Simulation summary

r2SCAN+rVV10 gives an F atom (bonded to B, and to Hf of the surface; one of 2 alike) of intact adsorbed BF3 on amorphous HfO₂ with 6.7 F atoms/nm² (coverage = 0.84/nm2) (remark: one small patch, and a learned potential made the glass; the surface is metastable, as it has a lower form) a d(F–B) of 1.43 Å, a bond length between adsorbate F and surface Hf of 2.38 Å and a Δz above the uppermost heavy atom of the adsorbate-free surface of -1.4 Å.